DFT results

Compound & Symmetry & Case & experimental value & Theory & Remark & Electron effective mass m* [m₀] \\
\hline
Sr3Al3Si2VO14 & P321 & - & - & DFT-r2SCAN & doubtful & 2.71 \\
XeC2O4F2 & C2/m & at 0.5 GPa & - & rVV10 & - & 2.19 \\
orthoenstatite-type MgGeO₃ & - & -2.25% biaxial strain in the (001) plane & - & r2SCAN+D3(BJ)-ATM & - & 0.40 \\
hexagonal WMo₂Se₆ & P6̄m2 & +1.5% biaxial strain in the (0001) plane & - & r2SCAN+D3(BJ) & - & 0.70 \\
willemite-II Si₃N₄ & - & +1% biaxial strain in the (001) plane & Si3N4 (amorphous): electron mass = 0.5 m_e (film, approximate value) & GFN1-xTB (tight binding) & - & 0.75 \\
tetragonal Sr₂Ca₂Bi₂Se & I4/mmm & - & - & OFR2 & - & 0.08 \\
trigonal CsSnBiBr₆ & P3̄1c & - & - & DFT-r2SCAN & - & 0.72 \\
CsInTe2 & Ama2 & - & - & DFT-PBEsol & - & 0.67 \\
monoclinic CaAu₂GeS₂Se₂ & C2 & -1.2% biaxial strain in the (100) plane & - & rev-vdW-DF2 & - & 0.31 \\
monoclinic RuAu₂O₂F₄ & C2/m & - & - & DFT-r2SCAN & doubtful: it relaxed to a cell whose proportions differ from the given one's by over 8% & 0.96 \\
monoclinic C₂₀H₈N₂S₄ & P2₁ & at 4.5 GPa & - & rev-vdW-DF2 & - & 5.64 \\
trigonal CsKTeSe & P3m1 & +1.2% uniaxial strain along [11-20] & - & mTASK & - & 0.49 \\
BaSrCl4 & P4/mmm & +2.4% biaxial strain in the (110) plane & - & DFT (LDA) & - & 0.43 \\
monoclinic C₄H₈N₁₂S₆ & P2₁/c & - & - & HSEsol+SOC & - & 2.28 \\
orthorhombic CsAuS₂ & Cmcm & - & - & DFT-HSE06 & - & 0.67 \\
cubic KSbF₆ & Fm3̄m & +1% uniaxial strain along [001] & - & DFT (LDA) & - & 0.92 \\